Computed values

1. OH-terminated amorphous SiO<sub>2</sub> (4.1 OH nm⁻²), etch step (*O)SiF3 + COF2(g) → *OCOF + SiF4(g) (COF2 breaking the last Si-O back bond; once the site has reacted with 2 HF), initial d(Si-F) = 1.56, 1.57, 1.57 Å and d(Si-O) = 1.60 Å at the reacting Si, 1.60 Å bond broken, cell area 1.45 nm²: rev-vdW-DF2//r2SCAN+rVV10 (remark: r2SCAN+rVV10 missed its lab check on barriers; one patch of a glass that a learned potential made; one site of one small amorphous model; the surface is metastable, as it has a lower form) E<sub>act</sub> (adsorbed reactants → TS) 1.63 eV, transition state energy E<sub>TS</sub> referenced to the free reactants 1.23 eV, backward barrier from the surface-bound products 1.68 eV, overall E<sub>a</sub> (max. rise from any state to a later one, incl. desorption) 1.63 eV
2. Cl-terminated Si(100)-(2×1), one Cl per surface dimer atom, reaction Cl* + BuSH → SBu* + HCl (BuSH = butanethiol), slab cell with a surface area of 1.18 nm²: HSE06-D3(BJ)//r2SCAN+rVV10 (remark: r2SCAN+rVV10 missed its lab check on barriers; the saddle covers only part of the step) surface reaction barrier starting from the adsorbed state 0.66 eV, ΔE<sub>TS</sub> (vs. separated reactants) 0.28 eV